crystal	system	theory	remark	quadrupole interaction constant C_Q of the ⁷¹Ga nucleus [MHz]
amorphous In-Ga-Zn oxide (In:Ga:Zn = 3:1:1)	Ga atom (bonded to 4 O; 3.96 Å from the defect) at interstitial H (charge -1; as H on metal; nearest metals In at 1.7 Å, In at 2.1 Å, In at 3.1 Å, In at 3.5 Å and Ga at 4.0 Å)	HSE06 on r²SCAN geometries	such values missed their lab check; a learned potential made the glass; usually not the lowest form at this charge; includes a lasting rearrangement of the glass; the sign means little, as η is near 1	15.6